Computed values

KAg₂TaS₄ (space group I4̄2m, tetragonal) was studied in the Bethe-Salpeter equation (on r2SCAN's bands), where its BSE binding energy of the lowest singlet exciton equals 0.139 eV, its energy of the first bright exciton relative to the lowest singlet exciton equals 0.000 meV, its offset above S_1 of the lowest singlet exciton that is not optically dark equals 0.000 meV, its total oscillator strength f_tot of the first bright exciton equals 0.49 per nm³, its lowest bright exciton oscillator strength for optimally polarised light equals 1.5 per nm³ and its ΔE_ST equals 14.0 meV. Within the Bethe-Salpeter equation (on r2SCAN's bands), CaC2-type BaO₂ (gap: G0W0) is found to have a BSE binding energy of the lowest singlet exciton of 0.604 eV, an offset above S_1 of the lowest singlet exciton that is not optically dark of 105 meV and a ΔE_ST of 998.6 meV. Within the Bethe-Salpeter equation (on r2SCAN's bands), Li₂TiGeO₅ (space group P1, triclinic) (gap: G0W0) is found to have a BSE binding energy of the lowest singlet exciton of 2.292 eV, an energy of the first bright exciton relative to the lowest singlet exciton of 799 meV, an offset above S_1 of the lowest singlet exciton that is not optically dark of 0.000 meV, a total oscillator strength f_tot of the first bright exciton of 0.11 per nm³, a lowest bright exciton oscillator strength for optimally polarised light of 0.3 per nm³ and a ΔE_ST of 187.0 meV. α-CuAlCl₄ was studied in the Bethe-Salpeter equation (on r2SCAN's bands), where its BSE binding energy of the lowest singlet exciton equals 1.088 eV, its energy of the first bright exciton relative to the lowest singlet exciton equals 0.000 meV, its offset above S_1 of the lowest singlet exciton that is not optically dark equals 0.000 meV, its total oscillator strength f_tot of the first bright exciton equals 0.72 per nm³, its lowest bright exciton oscillator strength for optimally polarised light equals 1.1 per nm³ and its ΔE_ST equals 338.1 meV. KP₂N₃F₂ (space group P321, trigonal) (gap: G0W0) was studied in the Bethe-Salpeter equation (on r2SCAN's bands), where its BSE binding energy of the lowest singlet exciton equals 1.044 eV, its energy of the first bright exciton relative to the lowest singlet exciton equals 0.000 meV, its offset above S_1 of the lowest singlet exciton that is not optically dark equals 0.000 meV, its total oscillator strength f_tot of the first bright exciton equals 7.24 per nm³, its lowest bright exciton oscillator strength for optimally polarised light equals 10.9 per nm³ and its ΔE_ST equals 236.5 meV. SiBrCl (space group P2₁/m, monoclinic) was studied in the Bethe-Salpeter equation (on r2SCAN's bands), where its BSE binding energy of the lowest singlet exciton equals 1.015 eV, its energy of the first bright exciton relative to the lowest singlet exciton equals 0.000 meV, its total oscillator strength f_tot of the first bright exciton equals 1.19 per nm³, its lowest bright exciton oscillator strength for optimally polarised light equals 3.6 per nm³ and its ΔE_ST equals 196.1 meV. Within the Bethe-Salpeter equation (on r2SCAN's bands), Cs₂InAlF₆ (space group Fm3̄m, cubic) is found to have a BSE binding energy of the lowest singlet exciton of 1.438 eV, an energy of the first bright exciton relative to the lowest singlet exciton of 0.000 meV, a total oscillator strength f_tot of the first bright exciton of 13.42 per nm³, a lowest bright exciton oscillator strength for optimally polarised light of 13.4 per nm³ and a ΔE_ST of 1863.4 meV. Rb₂CeCl₆ (space group Fm3̄m, cubic) was studied in the Bethe-Salpeter equation (on r2SCAN's bands), where its BSE binding energy of the lowest singlet exciton equals 1.835 eV, its energy of the first bright exciton relative to the lowest singlet exciton equals 298 meV, its total oscillator strength f_tot of the first bright exciton equals 0.24 per nm³ and its ΔE_ST equals 60.7 meV. Within the Bethe-Salpeter equation (on r2SCAN's bands), NaBaTeCl (space group P4/nmm, tetragonal) is found to have a BSE binding energy of the lowest singlet exciton of 0.401 eV, an energy of the first bright exciton relative to the lowest singlet exciton of 173 meV and a ΔE_ST of 94.7 meV. Zn₂VN₃ (space group Cmc2₁, orthorhombic) was studied in the Bethe-Salpeter equation (on r2SCAN's bands), where its BSE binding energy of the lowest singlet exciton equals 0.152 eV, its energy of the first bright exciton relative to the lowest singlet exciton equals 0.000 meV and its offset above S_1 of the lowest singlet exciton that is not optically dark equals 0.000 meV. Within the Bethe-Salpeter equation (on r2SCAN's bands), Li2ZnO2 (space group P-4m2) is found to have a BSE binding energy of the lowest singlet exciton of 0.571 eV, an energy of the first bright exciton relative to the lowest singlet exciton of 0.000 meV, a total oscillator strength f_tot of the first bright exciton of 2.59 per nm³, a lowest bright exciton oscillator strength for optimally polarised light of 3.9 per nm³ and a ΔE_ST of 122.4 meV. Within the Bethe-Salpeter equation (on r2SCAN's bands), AgNOF₆ (space group R3, rhombohedral) is found to have a BSE binding energy of the lowest singlet exciton of 2.615 eV, an energy of the first bright exciton relative to the lowest singlet exciton of 1288 meV, a total oscillator strength f_tot of the first bright exciton of 0.13 per nm³, a lowest bright exciton oscillator strength for optimally polarised light of 0.4 per nm³ and a ΔE_ST of 480.2 meV.